With PET-MAD, by classical dynamics at 300 K, we obtain for Zr₃O₃N₂ [P1̄] (temperature: 1200) a linear thermal expansion at 300 K in dynamics under a universal potential of 6.8 10⁻⁶/K.
Calculations on BaIr₂O₆ [P6₃/mcm] with r²SCAN yield a formation energy of -1.41 eV/atom.